Computed values

With GAM, we obtain for a (001) slab of monoclinic Y₄PdNi intermetallic (C2/c) (slab thickness = 7.7 Å) a work function of 3.10 eV.
Calculations on orthorhombic barium copper silicide (BaCu₂Si) (Pmmn) with PBEsol yield an elastic Debye temperature of 257.1 K.
Calculations on the (110) surface of NbW2Mo4 (Fmmm) (3.9 Å film) with LDA (remark: doubtful: it includes the strain energy of another functional's geometry) yield a surface energy of 3.58 J/m².
Calculations on an indium substitutional on vanadium (In_{V}) in scheelite-type yttrium vanadate (substitution level 1/4) with PBEsol yield a substitution energy of 7.80 eV.